{"compound": "amorphous InGaZnO4 (cooled at 3 K/ps)", "system": "O atom (bonded to 1 Ga and 2 Zn; 2.77 Å from the defect) at an O vacancy holding two H (charge 0; as two H on metals; the missing O was bonded to 3 In and 1 Zn; nearest metals Zn at 1.9 Å, In at 2.2 Å, In at 2.2 Å, In at 2.3 Å and Ga at 3.1 Å)", "method": "HSE06 on r2SCAN geometries", "remark": "such values missed their lab check; a learned potential made the glass", "C_Q(¹⁷O) [MHz]": 4.98}